1. N_O defect in amorphous InGaZnO4, on O site, pre-defect bond distances to Ga/Zn/In = 1.82/2.01/2.11 Å: HSE06 (relaxed in HSE06) (remark: a learned potential made the glass; not checked against measurements, and a related check on crystals missed; the RPA puts such levels lower in energy; one site in one model) charge-state transition level (1+/1-) under the CBM 0.99 eV